Simulation summary

r2SCAN run on Zr2O (P-31m) finished: elastic constant (C11) = 290 GPa, elastic constant (C12) = 117 GPa, elastic constant (C13) = 102 GPa, elastic constant (C33) = 307 GPa, elastic constant (C44) = 106 GPa, elastic constant (C15) = -21.3 GPa
r2SCAN run on monoclinic Au8InGa2 (C2/m, #12) finished: plasma frequency = 6.25 eV, rms Fermi velocity = 10.7 ×10⁵ m/s, resistivity times mean free path = 14.0 ×10⁻¹⁶ Ω m², lowest plasma frequency = 5.81 eV, highest plasma frequency = 6.56 eV, resistivity times mean free path along best axis = 12.8 ×10⁻¹⁶ Ω m²